First-principles data

HSE gives Zr3Ni4Sb4 (I-42m, #121) a calculated least direct gap of 1.33 eV, a calculated band gap with spin-orbit coupling of 0.82 eV and a calculated least direct gap with spin-orbit coupling of 1.29 eV.